Computed values

At the r2SCAN+U shifted to the HSE06 gap level, Mn2Fe3V(PO4)6 (R3) shows an ordinary index no at 589 nm (E ⊥ c) of 2.09 and a refractive index at 589 nm for light polarized along c of 2.11.
According to r2SCAN+U shifted to the HSE06 gap, triclinic Cs2Li2FeO4 (P-1, No. 2) has a refractive index n at 27° from [100] (λ = 589 nm) of 1.85, a refractive index at 589 nm in a direction 25° from the b axis of 2.05 and a refractive index n for 589 nm light polarised at 15° to the c axis of 2.07.
According to r2SCAN+U+rVV10 shifted to the HSE06 gap, trigonal CeNiBr6 (P-31m, No. 162) has an ordinary index no at 589 nm (E ⊥ c) of 2.15 and a refractive index at 589 nm for light polarized along c of 2.45.
At the r2SCAN shifted to the HSE06 gap level, tetragonal KNa2AsO4 (I-42m, No. 121) shows an ordinary index no at 589 nm (E ⊥ c) of 1.59 and a refractive index at 589 nm for light polarized along c of 1.60.
According to r2SCAN+rVV10 shifted to the HSE06 gap, tetragonal Cs4Zr6BBr17 (P-421m, No. 113) has an ordinary index no at 589 nm (E ⊥ c) of 2.39 and a refractive index at 589 nm for light polarized along c of 2.40.
According to r2SCAN+rVV10 shifted to the HSE06 gap, monoclinic C10H20I2N2O2Si2 (P21/c, No. 14) has a refractive index n for 589 nm light polarised at 20° to the c axis of 1.70, a refractive index n at 34° from [100] (λ = 589 nm) of 1.78 and a refractive index for 589 nm light polarised parallel to the b-axis of 1.84.
According to r2SCAN+rVV10 shifted to the HSE06 gap, hexagonal LaNdH2I4 (P-6m2, No. 187) has an ordinary index no at 589 nm (E ⊥ c) of 2.35 and a refractive index at 589 nm for light polarized along c of 2.32.
At the r2SCAN shifted to the HSE06 gap level, tetragonal SrAu2O2 (I41/amd, No. 141) shows an ordinary index no at 589 nm (E ⊥ c) of 2.79 and a refractive index at 589 nm for light polarized along c of 2.65.